First-principles data

Ti$_3$Zr$_3$VBi$_2$ [P-62m, No. 189] by r2SCAN+SOC => E$_f$ -0.26 eV/atom